Simulation summary

According to ωB97X-D3(BJ), the gas-phase abstraction Sc(MeCp)3 + H → Sc(cyclo[C(CH2)CHCHCHCH])(MeCp)2 + H2 has a doublet TS entropy relative to isolated reactants (T = 298 K, p = 1 bar) of -107.0 J/(mol K) and a ΔZPE‡ (doublet, relative to separated reactants) of -1.6 kJ mol⁻¹.

At the LAK on r2SCAN geometries level, a Zn atom (bonded to 4 O at 1.96 to 2.13 Å) in amorphous multicomponent oxide with In, Ga and Zn cations in a mole ratio of 5:1:3 (defect-free, melt-quenched sample 1) (remark: such values missed their lab check; a learned potential made the glass; the sign means little, as η is near 1) shows an electric quadrupole interaction constant C_Q(⁶⁷Zn) of 16.0 MHz.

At the scalar-relativistic r2SCAN level, an isolated pair of neutral Xe and Hf atoms (lowest electronic state found, positive if the Hf end is positive) shows a dipole moment at a separation of 0.9 Å of -3.94 D, a dipole moment at a separation of 1 Å of -3.17 D, a dipole moment at a separation of 1.1 Å of -2.11 D, a dipole moment at a separation of 1.2 Å of -1.29 D, a dipole moment at a separation of 1.3 Å of -1.03 D and a dipole moment at a separation of 1.4 Å of -0.40 D.

At the PBE0-D3(BJ)//ωB97X-D3(BJ) level, the gas-phase dissociative electron attachment e⁻ + ZrClBr2 → ZrClBr + Br⁻ (remark: not checked against measurements) shows a thermochemical threshold at 0 K of 1.29 eV.

According to LAK on r2SCAN geometries, an O atom (bonded to 2 In and 1 Zn; 3.57 Å from the defect) at interstitial H (charge -1; as a hydroxyl; nearest metals Ga at 2.5 Å, Zn at 2.6 Å, Ga at 2.6 Å, In at 2.8 Å and Ga at 3.0 Å) in a-InGaZnO4 model prepared by cooling at 270 K/ps (remark: such values missed their lab check; a learned potential made the glass; metals trap two of the electrons, and in HSE06 such forms are almost never as stable as charge +1; includes a lasting rearrangement of the glass) has a ¹⁷O QCC (C_Q) of 5.58 MHz.

At the ωB97M-V//ωB97X-D3(BJ) level, the formation of the Ir(PF3)⁺/Cl⁻ ion pair in electron collisions with free IrCl(PF3) molecules (remark: not checked against measurements) shows a thermochemical threshold at 0 K of 8.05 eV.

At the RPBE level, regular gallium-oxygen bond near the interface of amorphous HfO2 on amorphous InGa3Zn2O8 (1.6 Å into the amorphous InGa3Zn2O8 from interface 2, total charge 0, reaction: among the atoms of Ga-O + H2, a step that breaks Ga-O, In-O, In-O, Hf-O, Hf-H and H-H and forms In-H, O-Hf and O-H) (remark: one path at one site in one model; the products have a lower arrangement; not checked against measurements) shows an energy of the reaction-path end point relative to the neutral site and H2 at infinite separation of 2.57 eV.

According to HSE06, a Si(i) center in low quartz (silicon dioxide) (most stable geometry for each charge state) (remark: a doubtful state; depends on the cell's size; not checked against measurements) has a relaxation volume in charge state +1 with the Fermi level at the valence band maximum of 32.7 Å3 and a relaxation volume in charge state +1 with the Fermi level at the conduction band minimum of 49.5 Å3.

At the r²SCAN level, W impurity in tantalum disilicide (TaSi2) (P6_222) (chemical-potential range limited by precipitation of the pure elements or by vacancies forming spontaneously, without other compounds as competing phases) (remark: not checked against measurements) shows an activation energy for interstitial diffusion at equilibrium under Ta-rich conditions, referenced to the most stable site of 6.16 eV and an activation energy for interstitial diffusion at equilibrium under Si-rich conditions, referenced to the most stable site of 7.54 eV.

At the RPBE//rev-vdW-DF2 level, the reaction Rh(MeCp)(chd)* + O* → Rh(cyclo[CH2CHCHCHCHCH])(MeCp)* + OH* on Rh(111) (chd: 1,3-cyclohexadiene) (remark: this method puts whole depositions too far uphill) shows a ΔE_rxn (species adsorbed separately) of -0.61 eV.

According to rev-vdW-DF2, subsurface Cl interstitial at the Al-terminated θ-CuAl2(001) surface (Cl in its lowest-energy position at 2.15–4.3 Å depth, 1.4 atoms nm⁻²) (remark: metastable, as a structure with a displaced host atom lies lower) has a largest atomic displacement in the host lattice of 0.87 Å and a lattice distortion energy of the host of 1.73 eV.

According to r2SCAN+rVV10, a top Ga atom (originally bonded to 3 F and 2 O) carrying 1 OH (the surface has 1 F fewer) on fluorinated β-Ga2O3(010), with 11.6 F per nm² (1.37 nm² cell) (remark: the surface is metastable, as it has a lower form) has a Bader charge of the Ga atom of 2.07 e, a summed ligand Bader charge of -0.60 e, a displacement of the Ga atom away from the surface of 0.01 Å, a smallest bond length linking the gallium atom to the surface of 1.86 Å and a number of bonds anchoring the gallium atom to the surface that remain of 4.

According to LDA, wz-AlN with a cation-site Gd concentration of 33.3% (zero external stress, random alloy modelled by one Al32Gd16N48 SQS) (remark: not checked against measurements) has a lattice constant a of 3.327 Å and a c-axis lattice constant of 5.176 Å.

According to r2SCAN-D4//PBE0-D3(BJ), the gas-phase reaction SiF3(NHEt) → SiF3(NH2) + C2H4 (remark: not checked against measurements) has a ΔH‡ (298 K), one step of 285.0 kJ mol⁻¹.

According to transition-state theory on rev-vdW-DF2//r2SCAN+rVV10 (no better than guessing on published processes), the initial uptake of RuO4 with no inhibitor on bare Ru(0001) as against amorphous Ta2O5 with 4.7 × 10¹⁴ OH/cm² (at 10 Pa precursor) (remark: this method missed its lab check on sticking probabilities; first steps on ideal surfaces, not a film's selectivity; one patch of a glass that a learned potential made; the limits are for a further step that takes 1 s or no time; the slab has a lower form; this approach missed its lab check on selectivity; uptake on Ru(0001) may be too high; uptake on Ta2O5 may be too low) has a lower bound on log10(r_uptake on Ru(0001) / r_uptake on Ta2O5) at 150 °C of 15.0, a lower bound on log10(r_uptake on Ru(0001) / r_uptake on Ta2O5) at 250 °C of 13.1, a lower bound on log10(r_uptake on Ru(0001) / r_uptake on Ta2O5) at 350 °C of 11.7, an orders of magnitude by which uptake on Ru(0001) is faster than on Ta2O5 at 150 °C, upper limit of 24.7, an orders of magnitude by which uptake on Ru(0001) is faster than on Ta2O5 at 250 °C, upper limit of 23.3 and an orders of magnitude by which uptake on Ru(0001) is faster than on Ta2O5 at 350 °C, upper limit of 22.4.

According to r2SCAN ΔSCF on r2SCAN+rVV10 geometries, a surface Ru atom (bonded to 6 Al and 4 Ru, and to I of the adsorbate; 0.1 Å above the adsorbate-free surface's top heavy atom; one of 2 alike) beside intact adsorbed SiH2I2 on bare (110) face of RuAl (adsorbate coverage of 1.00 per nm²) (remark: its lab check passed, but had no case like this; its calibration, in a metal, may not carry over; at best metastable, as a reacted form is lower) has a Ru 3d5/2 core-level binding energy relative to E_F (calibrated against one experimental peak) of 278.77 eV.

According to one-shot HSE06 on r2SCAN+rVV10 orbitals and geometries, a Pca2_1 Hf0.5Zr0.5O2 (001) slab in vacuum (6 cation layers) (polar c axis, alternating Hf and Zr planes, relaxed in-plane lattice parameters, as-cut areas used, clean surfaces labeled by the as-cut polarization) (remark: not checked against measurements; the film left that phase as it relaxed, and what it became depends on the search) has a surface excess energy per unit area relative to the parent crystal, averaged over both sides of 0.816 J/m² and an energy above the bulk monoclinic (P21/c) polymorph of 291.2 meV per cation.

According to r²SCAN, antipolar orthorhombic (Pbca) ZrO2 with La on 12.5% of the cation sites and compensating vacancies on 3.12% of the O sites, with the dopants filling adjacent cation planes in turn, normal to the polar phase's b axis (stress-free, Zr28La4O62 cell) (remark: not checked against measurements) has a shortest lattice parameter of the pseudocubic cell of 5.136 Å, a middle pseudocubic lattice parameter of 5.179 Å and a longest pseudocubic lattice constant of 5.307 Å.

At the transition-state theory on r2SCAN+rVV10 level, the reaction NH3(g) → NH2* + H* (dissociative adsorption) at neighbouring atoms of two dimers in one row (bare Si and bare Si) on H/Si(001)-(2×1), H-covered everywhere but the reaction site (cell cross-section 2.36 nm² parallel to the surface) (remark: this method missed its lab check on barriers) shows a lg(k/s⁻¹), adsorbed state → TS, at 400 °C of 10.8, a lg(k/s⁻¹), adsorbed state → TS, at 600 °C of 11.2, a lg(k/s⁻¹), adsorbed state → TS, at 800 °C of 11.5 and a lg(k/s⁻¹), adsorbed state → TS, at 1000 °C of 11.7.

At the PBEsol level, polar orthorhombic (Pca21) HfO2 with Ni on 9.38% of the cation sites and compensating vacancies on 4.69% of the O sites (stress-free, one quasi-random Hf29Ni3O61 cell, lowest unconstrained path found for polarization reversal in 32 formula units) (remark: not checked against measurements; its saddle is one of uniform reversal) shows a transition-state energy for polarization switching, relative to the initial polar state of 32.4 meV per formula unit.

According to HSE06 on r2SCAN geometries, an In atom (bonded to 6 O; 3.83 Å from the defect) at an O vacancy holding one H (charge -1; as H on metal; the missing O was bonded to 4 In; nearest metals In at 1.9 Å, In at 2.0 Å, In at 2.3 Å, In at 2.3 Å and Ga at 3.5 Å) in amorphous multicomponent oxide with In, Ga and Zn cations in a mole ratio of 3:1:2 (remark: such values missed their lab check, which had only other elements; a learned potential made the glass; metals trap two of the electrons, and in HSE06 such forms are almost never as stable as charge +1; the sign means little, as η is near 1) has a ¹¹⁵In NQCC (C_Q) of 125 MHz.

According to r²SCAN, the H2O/2OH defect from one additional water molecule in amorphous In-Ga-Zn-O (cation composition 10:1:1) (at a site beside a void where it rests at charge 0 as two hydroxyls, with O bonded to In at 2.15 Å, In at 2.17 Å, and O bonded to In at 2.22 Å, In at 2.23 Å, In at 2.25 Å, Fermi level at the conduction band minimum, against water vapour) (remark: a learned potential made the glass; not checked against measurements, and a related check on crystals missed; without dispersion; one site in one model) has a charged-state formation energy (q = 0) of -1.63 eV.

At the HSE06 (partly with r2SCAN force constants) + T-matrix and Boltzmann transport level, a Mn(Ga) center in ZB gallium(III) arsenide (q = -1, 5 unpaired spins, without phonon-carrier scattering) (remark: the same calculation in r2SCAN missed its lab check on dopants that give free carriers; the defect's scattering is probably a little low; leaves out scattering by the defect's spin or reorientation) shows a lattice thermal conductivity (LTC) with 1 × 10^17 defects/cm^3 at room temperature of 46.2 W/(m K), a lattice thermal conductivity (LTC) with 1 × 10^18 defects/cm^3 at room temperature of 45.9 W/(m K), a phonon thermal conductivity at room temperature and a defect density of 1 × 10¹⁹ cm⁻³ of 43.7 W/(m K), a k_ph (300 K, defect conc. 1e20 cm⁻³) of 32.8 W/(m K) and a lattice thermal conductivity at room temperature for a defect concentration of 1 × 10²¹ cm⁻³ of 16.2 W/(m K).

According to r2SCAN+rVV10, isopropanol adsorbed on a-Si3N4 with 4.3 NH2/nm² and 4.3 NH/nm² (cell footprint 1.16 nm²) (remark: one patch of a glass that a learned potential made; the slab has a lower form) has a shift in the slab cell's dipole moment caused by adsorption (positive end towards vacuum counted as positive) of -0.08 e Å, a zero-point energy correction to the adsorption energy of 0.05 eV and a harmonic adsorption entropy at 250 °C and 1 bar of -165 J/(mol K).

According to PBEsol, Y-doped rutile TiO2 with 2 Y replacing Ti and 1 O vacancy per 8 formula units (Imm2 configuration, lowest in energy of those found, (001) film with biaxial strain η = +2%, axes in the ideal rutile setting, b ≥ a, single domain at T = 0 K and constant strain) (remark: the same calculation in r2SCAN+rVV10 missed its lab check; undoped rutile TiO2 comes out much too soft) has an avg. static dielectric constant κ of 38.9, a static relative permittivity along the film normal of 39.8, a total (electronic + ionic) dielectric constant along a of 38.5, a zero-frequency dielectric constant for E ∥ b of 38.5 and a static ε_r along c of 39.8.

According to ωB97M-V//ωB97X-D3(BJ), gaseous VCl2⁺ (cation of: vanadium dichloride) has a ground-state multiplicity of 3.

At the LC-ωPBE level, a Si dangling bond (backed by three Si) near the interface of HfSiO4 on Si(001) (0.6 Å into the Si from interface 1, the upper (001) face of Si against HfSiO4, total charge 0, reaction: Si• + HF → Si-F + H) (remark: one path at one site in one model; the released atom ends up bonded, not free; not checked against measurements) shows a ΔE_rxn of 0.69 eV.

At the r²SCAN level, tantalum metal (Ta) (Im-3m) (uniaxial strain ⊥ (111), zero transverse strain) shows a ΔV/V_0 at 1.2% tensile strain of 1.2 %, a ΔV/V_0 at 3% tensile strain of 3.0 %, a ΔV/V_0 at 6% tensile strain of 6.0 %, a ΔV/V_0 at 9% tensile strain of 9.0 %, a ΔV/V_0 at 12% tensile strain of 12.0 % and a ΔV/V_0 at 15% tensile strain of 15.0 %.

According to ωB97X-D3(BJ), gaseous In(OAc)3 (name: tris(acetato)indium) has a ZPE correction of 4.226 eV.

At the optB88-vdW//r2SCAN+rVV10 level, an inhibitor layer of (dimethylamino)trimethylsilane (bound by SiMe3(NMe2) → SiC5H14N* + ½ H2) on bare Cu(100) (1.01 nm² cell) (remark: r2SCAN+rVV10 missed its lab check on layers' densities and losses; the full layer is unfavourable at 200 °C and 100 Pa) shows a reaction energy per newly adsorbed molecule as the surface density rises from 1 to 2 molecules/nm² of -0.17 eV.

According to RPBE, V_Pt on Pt-terminated I4/mmm Pt2Si(101) (non-reconstructed surface, lowest-γ termination) (remark: not checked against measurements; this ideal face wouldn't be stable in equilibrium) has an effective formation energy with chemical potentials set by the stoichiometric bulk crystal at 300 °C of -0.09 eV.

According to r2SCAN-D4//ωB97X-D3(BJ), the Fe(CO)3 + F channel of gas-phase FeF(CO)3 dissociation (remark: not checked against measurements; a ground state's spin is unsure) has a D_0 of 4.19 eV.